Calculated properties

- H interstitial in low-density amorphous InGaZnO4 (5.53 g/cm³), structure 1, 168 atoms per cell, E_F = E_C, μ = ½E(H2): HSE06 (remark: a learned potential made the glass; not checked against measurements) E_form (q = +1, most stable site) -0.84 eV, minimum formation energy across sites in the -1 charge state, excluding non-hydride configurations at -1 0.71 eV